We ran HSE06 on arsenic incorporated on the selenium sublattice (As_Se) in In₄TeSeS₂ (space group P3m1) (1/4 substitution) (remark: doubtful) and found that its net spin moment of the cell is 0.500 μB and its largest spin moment on one atom is 0.121 μB.